rhombohedral lanthanum nickel manganese oxide(10-11) [R-3], outermost layer half a layer of Ni, subsurface O by r2SCAN+U → outer atoms move out from slab middle (Ni) -0.41 Å
alpha-aluminum(III) oxide, C–vacancy complex (C_Al–v_O) by DFT-r2SCAN (remark: C_Al–v_O(+3) may not be converged; C_Al–v_O can rearrange into a lower defect) → transition level above valence band (+3/+1) 2.15 eV
Ba3Ge2B6O16 [P-1], one boron and one germanium atom with their lattice sites swapped, charge: 0 by DFT-r2SCAN → energy to exchange two nearby atoms 0.94 eV
La6WO12 [R-3], C substitutional on O, 18f position, fractional coordinates 0.04, 0.86, 0.89, synthesis conditions most favouring the defect by r2SCAN with HSE06 band edges → formation energy with Fermi level at valence band top (charge +4) -3.76 eV, formation energy with Fermi level at valence band top (charge +3) -2.84 eV, formation energy with Fermi level at valence band top (charge +2) -1.42 eV, formation energy with Fermi level at valence band top (charge +1) 1.05 eV, formation energy with Fermi level at valence band top (charge -1) 6.86 eV, formation energy with Fermi level at valence band top (charge -2) 9.03 eV